DFT results

Calculations on ScMg3AlO6 (R3m, #160) with MACE-MPA-0 (machine-learned potential) yield a c44 of 57.79 GPa, a Poisson's ratio (Voigt–Reuss–Hill average) of 0.322, a longitudinal sound speed in the polycrystalline material of 8.424 km/s, a transverse wave speed c_T in a polycrystalline solid of 4.315 km/s and a Debye temperature derived from elastic moduli of 635.7 K. With SCAN0, we obtain for HgZn5S4Te2 (R3, #146) a calculated band gap of 2.3 eV. With vdW-DF-cx, we obtain for Ba2IrZnO6 (Fm-3m, #225) (+2% biaxial strain in the (001) plane) (remark: not the ground state) a magnetic moment of 0.3 μB/atom. Calculations on IrRuCuAl (F-43m, #216) with r²SCAN yield a calculated band gap of 0.0 eV. Calculations on Nb5Pd (Cmmm) with HSE06 yield a bulk elastic modulus of 190 GPa. Calculations on Zr3Te4 (R-3m, #166) with HSE06 yield a DOS near E_F (about ±0.2 eV) of 0.601 states/eV per atom. Calculations on CaAuAs (P-62m, #189) with PET-OMAD-S (machine-learned potential) yield an average volume per atom of 20 Å³/atom. With PBEsol, we obtain for Cu2ScAlSe4 (I-42m) (+0.5% biaxial strain in the (001) plane) (remark: doubtful) a static k value of 11.